{"compound": "intermediate of the gas-phase ligand exchange Hf(N(CH3)2)4 + BCl3 → Hf(N(CH3)2)3Cl + BCl2N(CH3)2", "system": "total spin 0, having both the existing and the new bonds", "method": "ωB97X-D3(BJ)", "length of the Hf–N bond that is cleaved in the reaction [angstrom]": 2.36, "bond order (Mayer) of the Hf–N bond broken on going from reactants to products": 0.38, "length of the B–Cl bond that is cleaved in the reaction [angstrom]": 1.90, "bond order (Mayer) of the B–Cl bond broken on going from reactants to products": 0.96, "Hf-Cl internuclear distance for the bond formed in going from reactants to products [angstrom]": 2.81, "Mayer bond order of the Hf–Cl bond formed in the reaction": 0.32}
{"compound": "the gas-phase reaction Hf(N(CH3)2)3Cp + Si(NH2)4 → Hf(N(CH3)2)3(NH2) + Si(NH2)3(cyclo[CHCHCHCHCH])", "system": "second reactant: a molecular model of an amino group; surface modeled: silicon nitride", "method": "ωB97X-D3(BJ)", "Hf-N distance (new bond, first product) [angstrom]": 2.07, "Mayer's bond order for the new hafnium-nitrogen bond in the first-listed product": 1.08, "Hirshfeld atomic charge of hafnium in product 1 [e]": 0.71, "length of the newly formed Si–C bond in the second product [angstrom]": 1.91, "MBO(Si–C) for the new bond in the second product": 0.92, "q_Hirshfeld(Si) in product 2 [e]": 0.45}
{"compound": "gas-phase reaction Hf(CH3CH(CH3)O)4 + SiH3NHSiH3 → Hf(CH3CH(CH3)O)3(N(SiH3)2) + CH3CH(CH3)OH", "system": "second reactant: a molecular model of an imide bridge; surface modeled: silicon nitride", "method": "ωB97X-D3(BJ)", "Hf-N distance (new bond, first product) [angstrom]": 2.08, "Mayer's bond order for the new hafnium-nitrogen bond in the first-listed product": 0.85, "Hirshfeld atomic charge of hafnium in product 1 [e]": 0.82, "length of the newly formed H–O bond in the second product [angstrom]": 0.96, "MBO(H–O) for the new bond in the second product": 0.98}
{"compound": "gas-phase protolysis Hf(N(CH3)2)4 + CH3CH(CH3)OH → Hf(CH3CH(CH3)O)(N(CH3)2)3 + HN(CH3)2", "method": "ωB97X-D3(BJ)", "Hf–N interatomic distance for the bond that reacts in the first reactant [angstrom]": 2.05, "Mayer bond order (MBO) of the reactive Hf–N bond in the first reactant": 1.04, "q_Hirshfeld(Hf) in the first reactant [e]": 0.70, "H–O interatomic distance for the bond undergoing reaction in the second reactant [angstrom]": 0.96, "Mayer bond order of the reacting H-O bond in the second reactant": 0.98}